1. tetragonal Ag2 Ca3 in #127: DFT (PBE) V/N 29.2 Å³/atom